Calculated properties

ωB97M-V//ωB97X-D3(BJ) predicts that the gas-phase dissociation PH2(SMe)⁻ → PH(SMe)⁻ + H (remark: not checked against measurements; the ion is at best metastable) has a dissociation energy at 0 K of 1.63 eV.
scalar-relativistic r2SCAN predicts that a pair of neutral Pd and Ir atoms in vacuum (state: lowest found, energy reference: free atoms) (remark: not checked against measurements) has an interaction energy (0.9 Å apart) of 418.2 eV and an interaction energy (1 Å apart) of 252.7 eV.
HSE06 ΔSCF on r2SCAN+rVV10 geometries gives a Mo atom (in ClMoO2; bonded to 2 O and Cl, and to 2 O of the surface) of the adsorbed product of the step O-H* + MoO2Cl2 → O-MoO2Cl* + HCl on ZrO2(-111) (monoclinic, hydroxylated, bridging OH at 4.5 nm⁻²) (surface concentration Γ = 0.75 nm⁻²) (remark: its lab check passed, but had no case like this; its calibration, in a metal, may not carry over; the product may have lower forms; less sure, as electrons probably drifted into a level that the hole pulls down; functionals disagree widely; less sure for a transition metal in a compound) a core-level Mo 3d5/2 binding energy (from the vacuum level of the adsorbate-free surface, calibrated to one measured line) of 238.16 eV.
r2SCAN+rVV10//rev-vdW-DF2 predicts that breakdown of BHN(CH3)2 already adsorbed on molybdenum (321) into N(CH3)2* and BH* (remark: the same calculation in rev-vdW-DF2 missed its lab check) has an activation barrier from the adsorbed reactant of 0.91 eV.
harmonic transition-state theory on optB88-vdW//rev-vdW-DF2 gives CH2C(C)CH* dissociation into CH2CC* and CH* on Ru(0001) with 3.9 preadsorbed CN per nm² (cell cross-section 1.02 nm^2) (remark: the same calculation in rev-vdW-DF2 missed its lab check on clean surfaces' barriers) a log10 of the forward rate constant in s⁻¹ (200 °C) of 6.5, a log10 of the forward rate constant in s⁻¹ (300 °C) of 7.8 and a log10 of the forward rate constant in s⁻¹ (400 °C) of 8.7.
HSE06 (relaxed in HSE06) predicts that a peroxo species hosting self-trapped holes (charge state +2) in amorphous In-Ga-Zn-O (cation composition 5:1:3) (on atoms within a few Å of an O site at the top of the valence band, originally bonded to Zn at 1.95 Å, Zn at 2.05 Å, In at 2.15 Å, In at 2.19 Å) (remark: a learned potential made the glass; not checked against measurements, and a related check on crystals missed; one site in one model) has an effective correlation energy U of -1.09 eV.
PBE0-D3(BJ)/SMD//B3LYP-D4 predicts that the aqueous cleavage of the Si-Ge bond of Si(SiH3)2(OH)-GeH3 (a cluster model of SiGe) by water (3 further explicit waters, in pure water, direct path with no adduct) (remark: this method missed its lab check) has a Gibbs energy of the reactant complex relative to the separated reactants (25 °C) of 5.5 kJ/mol, a Gibbs energy of the intermediate relative to the separated reactants (with the bond broken and a new group on the center, 25 °C) of 73.4 kJ/mol and a Gibbs energy of the product complex relative to the separated reactants (25 °C) of -44.9 kJ/mol.
rev-vdW-DF2 predicts that an adlayer of iPr-amd on Al-terminated θ-CuAl2(001) (1.83 nm² cell, iPr-amd: N,N'-diisopropylacetamidinate) (remark: the surface itself rearranges; at best metastable in rev-vdW-DF2; may be far too high, as forms that rebuild the surface were set aside) has a work function (2.7 per nm²) of 2.39 eV.
DFT-PBEsol predicts that Ca+Ta co-substituted rocksalt GaN (cation-site fractions: 8.33% Ca, 4.17% Ta) (stress-free, Ga42Ca4Ta2N48 SQS supercell, one configuration) (remark: not checked against measurements) has a lattice constant a of 4.297 Å.
RPBE predicts that bulk diffusion of Re in fcc Ir (remark: the same calculation in r2SCAN missed its lab check; not relaxed in its magnetic state) has an energy of the pair of substitutional Re and a vacancy on Ir sites above the most stable state of Re there of 1.53 eV.
rev-vdW-DF2 predicts that Al/Ir-terminated IrAl(110) with adsorbed Ir(CH3)F5 (remark: this method missed its lab check) has a formation energy (against Ir(s), CH4(g), HF(g) and H2(g)) of 2.03 eV.
DFT-r2SCAN predicts that an O atom (bonded to 1 Ga and 3 Zn; 3.99 Å from the defect) at an O vacancy holding two H (charge +2; as one H on metal and a hydroxyl; the missing O was bonded to 2 In, 1 Ga and 1 Zn; nearest metals Ga at 1.9 Å, Zn at 2.1 Å, In at 2.3 Å, In at 2.5 Å and Zn at 3.3 Å) in amorphous InGaZnO4 quenched at 3 K/ps (remark: such values missed their lab check; a learned potential made the glass) has a quadrupole coupling C_Q of ¹⁷O of 2.30 MHz and a field-gradient asymmetry η of 0.51.